First-principles data

Cd2Sc3InO8 (space group R-3m) (-1.2% biaxial strain in the (0001) plane) was studied in r2SCAN+D3(BJ) (remark: without LO-TO splitting), where its highest optical phonon frequency at Γ equals 647 1/cm.